Simulation summary

Calculations on Sn(Te) in TlSe-type In0.5Ga0.5Te (I4/mcm) (1 in 16) with r2SCAN yield an energy of substitution of 1.71 eV.

Calculations on Va(Se) (q = 0) (site 2 of 5) in Ga6SSe5 (P3m1) (36-atom cell, from the pure elements) with PET-OMat-S (machine-learned potential) (remark: doubtful: it includes the strain energy of another functional's geometry) yield a defect formation enthalpy ΔHf of 2.30 eV.

Calculations on a neutral Ru vacancy in Sr2RuRhGe2 (P-4m2) (24-atom cell, from the pure elements) with LDA (remark: doubtful: it includes the strain energy of another functional's geometry) yield a defect formation enthalpy ΔHf of 1.03 eV.

With r2SCAN, we obtain for Mn8Co (I4/mmm) (remark: not the ground state; doubtful) an E_form of 0.50 eV/atom.

With PBEsol, we obtain for the (110) surface of ZnGaBi (F-43m) (4.6 Å film) (remark: doubtful) a work function Φ of 4.13 eV.

Calculations on Rb2TeSe2 (Cmc21) with SG4 yield a compression modulus of 17 GPa.

With PBEsol, we obtain for La3GeN (C2/m) a density of states N(E) averaged over approximately EF ± 0.4 eV of 0.685 states/eV per atom.

Calculations on a neutral O interstitial in SrScPO (Pmc21) (32-atom cell) with HSE06 yield a computed widest gap in the density of states around EF of 2.324 eV and a computed electronic gap between occupied and empty levels of 2.324 eV.

With LDA, we obtain for Va(In) (q = 0) (next to 3 Ca and 6 Mg) in CaMgIn intermetallic (P31m) (27-atom cell) a density of states N(E) averaged over approximately EF ± 0.4 eV of 0.586 states/eV per atom.

With LDA, we obtain for Au2In2BiSb (gold indium bismuth antimonide) (P-4m2) a density of states N(E) averaged over approximately EF ± 0.4 eV of 0.339 states/eV per atom.

Calculations on a (101)-oriented surface of Ti3Mo2Co intermetallic (P4/mmm) (11.6 Å film) with PBEsol yield a density of states N(E) averaged over approximately EF ± 0.2 eV of 1.169 states/eV per atom and a maximum local spin moment of 0.000 μB.

With HSE06, we obtain for TaRh2Ga intermetallic (P4/mmm) a density of states N(E) averaged over approximately EF ± 0.2 eV of 0.378 states/eV per atom and an average vF of 7.460 10⁵ m/s.

With r²SCAN+rVV10, we obtain for the (110) surface of Ti3Al7 (C2/m) (7.5 Å film) (remark: doubtful: it includes the strain energy of another functional's geometry) a surface energy γ of 2.01 J m-2.

Calculations on BiCaClO2 (010) (P21/m) (4.1 Å film) with r2SCAN yield a computed energy band gap of 3.60 eV.

Calculations on a (111)-oriented surface of WRh3 intermetallic (Pm-3m) (11.0 Å film) with HSE06 yield a computed energy band gap of 0.00 eV.

Calculations on a (100)-oriented surface of SrScAs (strontium scandium arsenide) (I4/mmm) (6.6 Å film) with r2SCAN yield a density of states N(E) averaged over approximately EF ± 0.2 eV of 0.885 states/eV per atom.

Calculations on CsH2N (010) (P21/m) (10.4 Å film) with HSE12s (remark: doubtful: it includes the strain energy of another functional's geometry) yield a surface energy γ of 0.13 J m-2.

With PBEsol, we obtain for a (010)-oriented surface of CaLaNiCu intermetallic (Amm2) (5.9 Å film) a work function Φ of 3.35 eV.

Calculations on NaCl-type neptunium arsenide (001) (5.7 Å film) with r2SCAN yield a surface energy γ of 0.60 J m-2.

With PBEsol, we obtain for Cu2GaInSe2Te2 (100) (C2) (8.8 Å film) an electron affinity (EA) of 3.95 eV.

With HSE06, we obtain for neutral vanadium on the Ag site in K2AgVS4 (potassium silver vanadium sulfide) (C2/c) (32-atom cell, from the pure elements) a defect formation enthalpy ΔHf of -2.00 eV.

With HSE06, we obtain for ordered W0.5Mo0.5Pt2 (P4/mmm) a density of states N(E) averaged over approximately EF ± 0.2 eV of 0.550 states/eV per atom.

Calculations on a (110)-oriented surface of Pt3Ag2 intermetallic (I4/mmm) (7.8 Å film) with HISS yield a work function Φ of 5.00 eV.

With HSE06, we obtain for a (110)-oriented surface of Au3Ag2 intermetallic (I4/mmm) (8.1 Å film) a computed energy band gap of 0.00 eV.

With LDA, we obtain for P(S) (site 5 of 8) in ordered Mg0.375Zn0.625S (P3m1) (1 in 24) (remark: doubtful: it includes the strain energy of another functional's geometry) an energy of substitution of 3.79 eV.

Calculations on Va(Si) (q = 0) (site 1 of 2) in In2O5Si (P-1) (32-atom cell, from the pure elements) with HSE06 yield a defect formation enthalpy ΔHf of 15.01 eV.

Calculations on a neutral I vacancy (site 1 of 2) in KBa2TlI6 (R3) (30-atom cell, from the pure elements) with r²SCAN+D3(BJ) (remark: doubtful: it includes the strain energy of another functional's geometry) yield a defect formation enthalpy ΔHf of 3.89 eV.

Calculations on As2GeTe4 (R-3m) with r2SCAN yield a computed widest gap in the density of states around EF of 0.346 eV and a computed electronic gap between occupied and empty levels of 0.346 eV.

Calculations on Cu(Ti) in titanium trisulfide (P21/m) (1 in 8) with HISS yield a computed electronic gap between occupied and empty levels of 0.243 eV and a maximum local spin moment of 0.245 μB.

With r2SCAN, we obtain for a (100)-oriented surface of CaAl2Se4 (calcium aluminum selenide) (I422) (14.9 Å film) a surface energy γ of 0.19 J m-2.

With HSE06, we obtain for Ir substituting for Co in AuCoS2 (P63/mmc) (1 in 8) a computed widest gap in the density of states around EF of 1.326 eV and a computed electronic gap between occupied and empty levels of 1.326 eV.

Calculations on LaPtGe2 (Cmcm) with PBEsol yield a density of states N(E) averaged over approximately EF ± 0.2 eV of 0.365 states/eV per atom, a GH of 46.44 GPa, a Hill Young's modulus EH of 122.0 GPa, a Voigt-Reuss-Hill Poisson ratio ν_VRH of 0.314, a longitudinal wave velocity of the polycrystalline aggregate of 4.213 km s⁻¹ and an isotropic aggregate VS of 2.196 km s⁻¹.